First-principles data

NbWS4 (space group #8), two-dimensional structure, layer number N = 1
functional: r2SCAN+D3(BJ)
cleavage energy: 0.48 J/m2

SnPt3S8 (space group P2/m), sheet, 3 layers
functional: HSE06+D3
cleavage energy: 0.30 J/m2